{"compound": "Mg4IrCu", "space_group": "#97", "method": "DFT (r2SCAN)", "electronic DOS in a window of about ±0.2 eV centered on the Fermi energy [states/eV per atom]": 0.198, "c-axis Drude plasma frequency [eV]": 2.643, "⟨ρλ⟩ (orientational average) [10⁻¹⁶ Ω m²]": 40.81, "ρλ figure of merit for basal-plane transport [10⁻¹⁶ Ω m²]": 39.86, "ρλ product along [001] [10⁻¹⁶ Ω m²]": 42.86}